| Crystal | Symmetry | Method | Bulk modulus [GPa] |
|---|---|---|---|
| RaSn2 | P-3m1 | r2SCAN | 35 |